DFT results

Task: estimate the r2SCAN+U result for cerium phosphate (space group #63) (remark: the magnetic order is undecided).
Answer: net magnetic moment μ 0.0 Bohr magnetons per atom

Q: What does r²SCAN give for Rh2KGe2 (space group #139)?
A: The net magnetic moment μ is 0.0 Bohr magnetons per atom.

Task: estimate the r2SCAN+rVV10 result for Sr2AgO2Br (space group R-3m).
Answer: D_calc 4.79 g cm⁻³ and E_coh 4.57 eV atom⁻¹

Task: estimate the r2SCAN linear response result for Mn2Ni6H (space group Fm-3m) (transition: Curie).
Answer: Curie-Weiss temperature from linear response 1643 K and energy width of the spin-wave dispersion from a linear-response (LR) calculation 211 meV